DFT results

formula, space group, case, functional, result
FeB-type HfB, Pnma, -, "Ziman's formula (on r2SCAN's electron-phonon coupling, with PBEsol's spin-orbit correction)", (1/ρ)(dρ/dT) of the phonon-limited resistivity at 300 K in r2SCAN with any SOC correction 0.415 % per K
CsCl-type AlNi, -, -, r²SCAN, "phonon-limited resistivity at 300 K along the most conductive direction (r2SCAN, with any spin-orbit correction) 5.48 μΩ cm"
orthorhombic InSbS3, Pnma, -, "derived from AMSET without the carriers' screening of phonons (r2SCAN's bands fitted to HSE06's, with spin-orbit coupling), and from the phonons' Boltzmann equation (r2SCAN+rVV10)", "figure of merit zT at 900 K and optimal hole doping, with κ_l scaled from its 300 K value 0.817"
CaRuO3, Pnma, (100) surface, r²SCAN, E_vac − E_F 4.50 eV
hexagonal erbium zinc phosphide (ErZn3P3), P6_3/mmc, -, r²SCAN, cell volume per atom 19.1 Å^3/atom
Cu2Al2Te3Se, C2, -, "strained cells' levels (r2SCAN, without spin-orbit coupling)", hole deformation potential 1.2 eV
tetragonal intermetallic Zr2TcIn, P4/mmm, -, r²SCAN, E_f -0.46 eV per atom
BeGeAs2, I-42d, -, ensemble Monte Carlo (on r2SCAN's valleys corrected by HSE06), "600 K electron velocity roll-off from the peak field E_p to 2E_p 5 %; electron v_d,max (600 K) 0.448 10⁷ cm/s; electric field to reach 90% of the maximum electron drift velocity at 600 K 42 kV/cm; electron mobility parallel to the electric field at 600 K (Monte Carlo) 170 cm²/(V s); average energy per electron at 600 K in an electric field of 100 kV/cm 0.250 eV; average electron velocity over the first 50 nm at 100 kV/cm and 600 K 0.55 10⁷ cm/s"
Zr2Pd2Au, Cmcm, (100) surface, r²SCAN, E_vac − E_F 4.71 eV
hexagonal intermetallic CaCdPb, P-62m, -, r²SCAN, "middle principal plasma frequency normalised by the highest 1; total solar absorptance of a smooth, flat surface 42 %; daylight transmittance at a film thickness of 10 nm 16 %; quasi-static Q_LSPR (−ε_1/ε_2) at 300 nm 1.0065; 300 nm reflectivity 63 %; polarization-dependent reflectance difference (300 nm) 8 points"
tetragonal HgCu2SiS4, I-42m, -, "r2SCAN+rVV10 with independent particles and HSE06's gap, where absorption reaches 1 per μm", photon energy at which the absorption coefficient reaches 1 μm⁻¹ 1.62 eV
triclinic calcium bromide (CaBr4), P-1, -, r²SCAN, E_f -1.37 eV per atom